DFT results

r²SCAN ΔSCF on r²SCAN+rVV10 geometries gives a Y atom (bonded to 15 C, and to O of the surface) of intact adsorbed Y(EtCp)3 on SiO2(101) (α-cristobalite, single SiOH: 4.9 nm⁻²) (adsorbed at a surface density of 0.61 × 10¹⁴ per cm²) (remark: not checked against measurements; less sure for a transition metal in a compound) a core-level Y 3d5/2 binding-energy shift (relative to Y bonded to 15 C in gaseous Y(EtCp)3) of -0.25 eV, an initial-state part of the Y 3d5/2 shift (relative to Y bonded to 15 C in gaseous Y(EtCp)3) of 0.30 eV and a final-state (screening) part of the Y 3d5/2 shift (relative to Y bonded to 15 C in gaseous Y(EtCp)3) of -0.55 eV.

r²SCAN ΔSCF on r²SCAN+rVV10 geometries gives a surface Y atom (bonded to 5 O, and to O of the adsorbate; 1.5 Å below the adsorbate-free surface's top heavy atom) beside reacted HCOOH (split into CHO2 (on Y) and H (on O)) on hydroxylated bixbyite Y2O3(111), with 3.1 bridging OH per nm² (coverage 0.52 per nm²) (remark: its lab check passed, but had no case like this; other products may be lower; less sure for a transition metal in a compound) a ΔEB(Y 3d5/2) relative to the substrate line of 0.53 eV, an initial-state part of BE(Y 3d5/2) − BE(substrate Y 3d5/2) of 0.52 eV and an Y 3d5/2 XPS shift due to final-state effects, measured from the substrate's own peak of 0.01 eV.